Computed values

AlCl3 adsorbed on bare amorphous HfO2, coverage 0.84 per nm², intact
functional: rev-vdW-DF2//r²SCAN+rVV10
remark: not checked against measurements; one small patch, and a learned potential made the glass; counts from the monomer, though the vapour can be largely dimers
ΔE_ads (negative means binding): -3.28 eV

bare (0001)-oriented cobalt surface, surface Co atom (bonded to 9 Co, and to Cl and Hf of the adsorbate; 0.1 Å above the adsorbate-free surface's top heavy atom) beside the adsorbed product of the step HfCl4 → HfCl3* + Cl*, adsorbate coverage of 1.19 per nm²
functional: PBEsol ΔSCF on r²SCAN+rVV10 geometries
remark: its lab check passed, but had no case like this; the product may have lower forms; about the mean of a spin-split line
Co 2p3/2 binding energy shift relative to the substrate peak: -0.17 eV

Cu2O(100) with a bridging OH density of 5.6 nm⁻², as a model of the native oxide on Cu, reaction C2H3O2* + H2O → AcOH + OH* at a full inhibitor layer of acetic acid (bound by AcOH + OH* → C2H3O2* + H2O; 5.6 per nm²), 1.43 nm² periodic slab, gas held at 10 Pa
functional: transition-state theory on HSE06-D3(BJ)//r²SCAN+rVV10
remark: r2SCAN+rVV10 missed its lab check on layers' densities and losses; the reference surface relaxed to a lower form; the top comes before the co-reactant splits
log10 of net reaction events per site per second at 150 °C, disregarding competing reactions: -5.6
log10 of net reaction events per site per second at 250 °C, disregarding competing reactions: -4.5
log10 of net reaction events per site per second at 350 °C, disregarding competing reactions: -3.7
log10 of net reaction events per site per second at 450 °C, disregarding competing reactions: -3.2

rhodium interstitial in amorphous Mo2C, relaxed from the largest voids, site-averaged
functional: RPBE on r²SCAN geometries
remark: the same calculation in r2SCAN missed its lab check; a learned potential made the glass; some hops end in hardly any well; single hops understate the barrier to diffusion
migration barrier of the lowest-energy single hop, relative to its starting site: 2.06 eV
solution energy at the transition state of the lowest-barrier hop (bulk Rh reference): 2.80 eV

gas-phase reaction MoHCl3(thf)2 → MoCl2(thf)2 + HCl, thf: tetrahydrofuran
functional: transition-state theory on ωB97M(2)//PBE0-D3(BJ)
remark: not checked against measurements; the products need a change of spin
log10 of the high-pressure-limit unimolecular rate constant k∞ in s⁻¹ at 200 °C: -7.0
log10 of the high-pressure-limit unimolecular rate constant k∞ in s⁻¹ at 300 °C: -3.3
log10 of the high-pressure-limit unimolecular rate constant k∞ in s⁻¹ at 400 °C: -0.8

amorphous Ga2O3, O atom (bonded to 3 Ga at 1.84 to 1.89 Å), defect-free, quenched sample 3
functional: HSE06 on r²SCAN geometries
remark: such values missed their lab check; a learned potential made the glass
¹⁷O quadrupolar coupling constant C_Q: 4.97 MHz

Ru (0001), bare, HfCl4 adsorbed on a full inhibitor layer of methanesulfonic acid (bound by MeSO3H → CH3SO3* + ½ H2; 5.7 per nm²), 1.57 nm² of surface per supercell
functional: r²SCAN+rVV10
remark: not checked against measurements
E_ads of the molecule (negative = bound): -1.59 eV

dried amorphous SiO2, with strained, exposed Si and 1.4 free OH per nm², surface Si atom (bonded to 4 O, and to N of the adsorbate; 1.5 Å below the adsorbate-free surface's top heavy atom) beside intact adsorbed NEt3, coverage 0.69 per nm²
functional: PBEsol ΔSCF on r²SCAN+rVV10 geometries
remark: its lab check passed, but had no case like this; one small patch, and a learned potential made the glass; the surface is metastable, as it has a lower form
Si 2p3/2 binding energy (referenced to the vacuum level of the adsorbate-free surface, calibrated to one measured line): 108.78 eV
Si 2p3/2 binding energy shift relative to the substrate peak: 0.21 eV

amorphous InGaZnO4 generated with a cooling rate of 3 K/ps, Zn atom (bonded to 4 O; 2.74 Å from the defect) at an O vacancy holding two H (charge +2; as one H on metal and a hydroxyl; the missing O was bonded to 3 In and 1 Zn; nearest metals In at 2.1 Å, In at 2.1 Å, In at 2.6 Å, Zn at 2.7 Å and Ga at 3.2 Å)
functional: LAK on r²SCAN geometries
remark: such values missed their lab check; a learned potential made the glass
C_Q(⁶⁷Zn): 19.3 MHz

Ti substituting for Al at the metastable form of the Σ5 (310)[001] symmetric tilt grain boundary in θ-CuAl2, substituting for Al 2.6 Å from the boundary plane, one solute atom per 0.91 nm²
functional: DFT-r2SCAN
remark: not checked against measurements
impurity segregation energy with respect to a substitutional lattice site in bulk CuAl2 (negative if bound): -0.48 eV

the reaction RuO4* → RuO3* + O* on Al-terminated RuAl(100) precovered with 2.8 CH3 per nm², 1.07 nm² cell
functional: harmonic transition-state theory on r²SCAN+rVV10//rev-vdW-DF2
remark: the same calculation in rev-vdW-DF2 missed its lab check on clean surfaces' barriers; the surface itself rearranges; the barrier may be too high, as the path starts above the reactants' lowest state; may be too fast, as any rise to the separated fragments isn't counted
lg(k_fwd/s⁻¹) at 200 °C: 2.2
lg(k_fwd/s⁻¹) at 300 °C: 4.2
lg(k_fwd/s⁻¹) at 400 °C: 5.6

an As dangling bond (backed by one As, one Ga and one In) with added H near the interface of Al2O3 on As-terminated In0.5Ga0.5As(001), 1.3 Å into the In0.5Ga0.5As from interface 2, the lower As-terminated (001) face of In0.5Ga0.5As against Al2O3
functional: DFT-r2SCAN
remark: one site in one model; a lower structure may be missing; not checked against measurements
binding energy (positive if bound) relative to interstitial H 9.1 Å into the In0.5Ga0.5As (Fermi level at the VBM of In0.5Ga0.5As): 1.08 eV
binding energy (positive if bound) relative to interstitial H 9.1 Å into the In0.5Ga0.5As (Fermi level at mid-gap of In0.5Ga0.5As): 1.08 eV
binding energy (positive if bound) relative to interstitial H 9.1 Å into the In0.5Ga0.5As (Fermi level at the CBM of In0.5Ga0.5As): 1.08 eV

NiCl2(10-14), reaction Ni(THF)2* + 2 Cl* → Ni vacancy + NiCl2(THF)2(g) at a top Ni atom (originally bonded to 5 Cl), 1.44 nm² cell
functional: ωB97M-V//r²SCAN+rVV10
remark: not checked against measurements
energy required for desorption of the etch product: 2.67 eV

SiH3/Ir(111), clean surface, coverage 0.98 per nm², reacted: split into SiH (on Ir) and 2 × H (on Ir), 2 Si-H bonds opened
functional: RPBE
remark: the same calculation in r2SCAN+rVV10 missed its lab check; other products may be lower
energy change on reactive adsorption of the gas-phase molecule (negative if exothermic): -3.86 eV

4H-silicon carbide, N–As complex (NC–AsSi), 4H polytype, charge +1, spin 1/2, on the hexagonal site of C and the quasi-cubic site of Si, about Cs symmetry, nucleus: Si with 4 C at 1.86 to 1.89 Å, 3.02 Å from the atom with the most spin, mean of 2 alike
functional: r²SCAN on HSE06 geometries
Voronoi spin population of the atom: 0.022 electrons

SiMe3(OH) adsorbed on Si(111), with one H on each top Si atom, undissociated, 0.87 molecules/nm²
functional: r²SCAN+rVV10
Bader charge on the adsorbate (net, positive for electron loss): -0.02 e
E_vac(after adsorption) − E_vac(before adsorption): 0.15 eV